Simulation summary

Calculations on Co diffusion along the Σ5 (001) twist GB in fcc Cu with r2SCAN meta-GGA (remark: this method missed its lab check) yield an E_m of the substitutional Co–Cu vacancy pair along [310] of 0.29 eV, an E_m of the substitutional Co–Cu vacancy pair along [-130] of 0.29 eV, a diffusion barrier of the Co interstitial or interstitialcy along [310] of 0.32 eV and a diffusion barrier of the Co interstitial or interstitialcy along [-130] of 0.32 eV.